TiO2 (rutile phase, 16-f.u. supercell, 1 Ti replaced with Sn), stress-free / HSE06 on r²SCAN+rVV10 geometries (remark: not checked against measurements) / E − [0.937 E(rutile TiO2) + 0.063 E(rutile SnO2)] 21.1 meV per formula unit